Simulation summary

- Cu$_2$O(100) surface bearing 5.6 bridging OH groups per nm², representing the native oxide of copper, reaction C4H12NOSi* + H2 → C4H13NOSi + H* at a full inhibitor layer of bis(dimethylamino)dimethylsilane (bound by SiMe2(NMe2)2 + H* → SiC4H12N* + C2H7N; 1.4 per nm²), 1.43 nm² cell: r2SCAN+rVV10 (remark: this method missed its lab check on layers' densities and losses) activation energy from the adsorbed state 0.91 eV, transition-state energy referenced to the reactants at infinite separation 0.84 eV, adsorbed-product state energy with respect to the isolated reactants 0.71 eV, net reaction energy with reactants and products at infinite separation 0.91 eV, energy required to desorb the gaseous product 0.20 eV
- HCHO(a) → HCO(a) + H(a) on the Ru(0001) facet: RPBE//rev-vdW-DF2 transition-state energy relative to the adsorbed reactant 0.14 eV, transition-state energy referenced to the vapour-phase reactant -0.45 eV
- β-Si$_3$N$_4$, germanium incorporated on the nitrogen sublattice ($\mathrm{Ge_{N}}$), charge 0, spin 1/2, on the N site with 3 Si at a mean 1.73 Å, about C3h symmetry, nucleus: N with 3 Si at 1.73 Å, 5.77 Å from the atom with the most spin, mean of 2 alike: r2SCAN on HSE06 geometries (remark: this charge is never the stable one; in a test radical the isotropic part was over 25% off the all-electron value) isotropic part of the nitrogen-14 hyperfine tensor 0.76 MHz, nitrogen-14 anisotropic hyperfine parameter (A∥ − a)/2 0.27 MHz
- amorphous InGa$_3$Zn$_2$O$_8$ capped with amorphous Al$_2$O$_3$, added Cl atom (bonded to 1 Zn at 2.36 Å, 1 Al at 2.52 Å and 1 Ga at 2.52 Å; 0.8 Å into the amorphous InGa3Zn2O8 from the interface) at an O vacancy with added Cl (charge +1; 0.8 Å into the amorphous InGa3Zn2O8 from the interface) in a stack: PBEsol ΔSCF on HSE06 geometries (remark: atoms' shifts narrowly missed their lab check; one small model of the interface) binding energy (BE) of chlorine 2p3/2 electrons referred to the top of the valence band of amorphous InGa$_3$Zn$_2$O$_8$, calibrated using one measured line 198.09 eV
- B1 MgO, argon interstitial ($\mathrm{Ar_{i}}$): DD-RSH-CAM (remark: the carriers may be the host's own; a lower state may be missing; a further charge may be stable; this method missed its lab check) lowest stable defect charge state 0.00 e
- clean amorphous HfO$_2$ surface, etch step *OH + *OH → *O + H2O(g) (H2O forming from OH and a neighbouring OH; once the site has reacted with 2 HF), 1.19 nm² cell: r2SCAN+rVV10 (remark: not checked against measurements; one patch of a glass that a learned potential made; other bonds change too; the initial surface may have a lower form) E$_{rxn}$ to the separated products, best site found 1.10 eV
- InGaZnO$_4$ quenched into the amorphous state at 270 K ps⁻¹, O atom (bonded to 2 In, 1 Ga and 1 Zn; 2.85 Å from the defect) at an O vacancy (charge 0; the missing O was bonded to 2 In and 2 Zn; nearest metals Zn at 1.5 Å, Zn at 1.9 Å, In at 1.9 Å, In at 2.4 Å and Ga at 3.5 Å): HSE06 on r2SCAN geometries (remark: such values missed their lab check; a learned potential made the glass) nuclear quadrupole coupling constant C_Q of ¹⁷O -1.74 MHz
- the gas-phase dissociation GaF2I → GaF2 + I: r2SCAN-D4//ωB97X-D3(BJ) (remark: not checked against measurements) ΔE$_{diss}$(0 K) 2.90 eV
- Gd- and Ta-codoped o-HfO$_2$ (Pca2₁), Gd at 12.5% and Ta at 12.5% of the cation sublattice, stress-free, one quasi-random Hf24Gd4Ta4O64 cell: GGA-PBEsol average low-frequency dielectric constant at constant strain 24.4, ε$_a$ at fixed strain (static, long axis) 21.5, ε$_{22}$^S (static) 27.2, static dielectric constant along the polar c axis at fixed strain 24.4
- 2H-WS$_2$ (space group P63/mmc) with N replacing 2.08% of the S atoms (7.7×10²⁰ cm⁻³), bulk layered crystal, periodic array of neutral dopants, at the undoped r2SCAN+rVV10 lattice, no spin-orbit coupling: TASK on r2SCAN+rVV10 geometries (remark: not checked against measurements) energy of the conduction valley at 0.25 of the way from K to H relative to the band edge (undoped host) 0.023 eV, change on doping in the energy of the conduction valley at 0.25 of the way from K to H relative to the band edge -0.088 eV
- IrCl(CO)(ads) on IrSi(011) (b < a < c setting) with outermost Si layer: r2SCAN+rVV10//rev-vdW-DF2 (remark: the same calculation in rev-vdW-DF2 missed its lab check; some starts fell apart, so it may be short-lived) E$_f$ [Ir(s)/CH$_4$(g)/H$_2$O(g)/HCl(g)/H$_2$(g) references] 0.50 eV
- zinc-blende BN, chlorine incorporated on the nitrogen sublattice ($\mathrm{Cl_{N}}$): r2SCAN with HSE06 band edges (remark: the host's gap may be too narrow) ε(+/0) − E$_v$ 5.18 eV, E$_c$ − ε(+/0) 0.61 eV
- gas-phase dissociative attachment (e + Se(NH$_2$)$_2$ → NH$_2$⁻ + Se(NH$_2$)): B2GP-PLYP-D3(BJ)//ωB97X-D3(BJ) (remark: not checked against measurements) 0 K thermochemical limit for the reaction 1.59 eV
- gas-phase reaction Zr(OiPr)4 → Zr(OiPr)3 + OiPr: PBE0-D3(BJ) (remark: not checked against measurements) ΔH$_{diss}$(298 K) of the bond 462.1 kJ/mol, entropy change of the reaction at 298 K and 1 bar 197 J/(mol K)
- amorphous In-Ga-Zn oxide (In:Ga:Zn = 1:2:1), O atom (bonded to 1 Ga and 2 Zn; 2.99 Å from the defect) at interstitial H (charge -1; as a hydroxyl; nearest metals Ga at 2.5 Å, Ga at 2.6 Å, Ga at 2.9 Å, Ga at 3.0 Å and Zn at 3.2 Å): LAK on r2SCAN geometries (remark: such values missed their lab check; a learned potential made the glass; metals trap two of the electrons, and in HSE06 such forms are almost never as stable as charge +1) nuclear quadrupole coupling constant C_Q of ¹⁷O 5.16 MHz
- gaseous SeS, name: selenium monosulfide: ωB97X-D3(BJ) Hirshfeld atomic charge of Se 0.06 e, Hirshfeld atomic charge of S -0.06 e, Hirshfeld spin population on the Se atom 1.06, Hirshfeld spin population on the S atom 0.94